gas-phase negative ion formation via e⁻ + ZrCl3(OAc) → ZrCl2(OAc)⁻ + Cl
functional: PBE0-D3(BJ)//ωB97X-D3(BJ)
remark: not checked against measurements; a ground state's spin is unsure
thermodynamic energy threshold E_thr at 0 K: 3.82 eV

surface-bound (CH3)3CN on the Si-terminated (112) plane of tetragonal-phase WSi2, periodic surface cell of 1.66 square nanometres
functional: optB88-vdW//rev-vdW-DF2
remark: not checked against measurements; the surface itself rearranges; a forced packing, past saturation
average formation energy per adsorbate at a coverage of 4.8 nm⁻², relative to gas-phase CH4, NH3 and H2: 2.92 eV